Ag2Au (Cmcm) / r²SCAN+D4 / B0: 124 GPa
2H-molybdenum disulfide (P63/mmc) / r²SCAN+D4 / calculated energy band gap: 1.05 eV
In14La16O48RuSn (P1) / r²SCANh / calculated band gap with SOC: 1.95 eV / mass per unit volume: 7.21 g/cc / E_hull (compound itself excluded from the hull): 16 meV per atom
AlRuSb (Cmce) / r²SCAN+rVV10 / shear modulus G: 44 GPa / Young's modulus: 119 GPa
Eu2NNi (Cmcm) / DFT (r2SCAN) / largest atom-resolved magnetic moment: 6.46 Bohr magnetons / Js: 2.00 T / absolute spin polarisation at the Fermi level: 89 %
Ga2Mo (Cmcm) / r²SCAN+rVV10 / volume per atom: 14.9 Å^3/atom
SiVZr (P4/nmm) / DFT (PBEsol) / B0: 167 GPa
Sr3MgCdAs2Se2 (R3m) / r²SCAN+rVV10 / shear modulus G: 34 GPa / Young's modulus: 84 GPa
C2Hf2NTa (P63/mmc) / DFT (r2SCAN) / mass per unit volume: 13.61 g/cc / E_hull (compound itself excluded from the hull): -39 meV per atom / cohesive energy per atom: 8.10 eV/atom / electronic density of states at the Fermi level N(EF): 0.01 per eV per atom
Bi8Ga14O36RuTi (P2) / r²SCANh / calculated band gap with SOC: 1.61 eV / mass per unit volume: 7.20 g/cc / E_hull (compound itself excluded from the hull): 20 meV per atom
C4Hf2Pb2SnZr4 (P-6m2) / DFT (r2SCAN) / net spin moment: 0.00 Bohr magnetons per atom
InSe2Y (R-3m) / DD-r²SCANH with spin-orbit coupling / calculated energy band gap: 1.40 eV
Au2Pt (P-3m1), face: (0 0 1) / r²SCAN+rVV10 / ⟨γ⟩_Wulff: 1.54 J m⁻² / flatness of the crystal's equilibrium form: 1.06 / crystal elongation from the Wulff construction: 1 / sphericity Ψ of the equilibrium particle shape: 0.94 / energy of formation for a particle 5 nanometres in size: 0.212 eV/atom / area fraction of {0001} facets in the Wulff shape: 18 %
(0 0 1)-oriented ordered Co3Ge0.4Si0.6 surface (Immm), slab: large / DFT (r2SCAN) / oxygen adsorption energy calculated with the r²SCAN functional: 0.22 eV
AlAuTe2 (I-42d), hydrogen interstitial / r²SCAN+rVV10, against HSE06's band edges / position of the defect's donor level below E_CBM: 0.77 eV / acceptor transition level relative to the valence band maximum: 0.41 eV / deepest defect level measured from the nearest band edge: 0.41 eV / defect formation energy of interstitial hydrogen in the +1 charge state for EF at the top of the valence band: 1.26 eV
Ca5O7Y2 (I4/mmm) / DFT (r2SCAN) / volume per atom: 13.8 Å^3/atom